Calculated properties

[r²SCAN+rVV10] GaMe3 adsorbed on GaN(10-10), with one NH2 on each top Ga and one H on each top N, coverage 1.01 per nm², intact: shortest bond from adsorbate Ga to surface N = 2.12 Å, largest change in Ga-C bond length on adsorption = 0.043 Å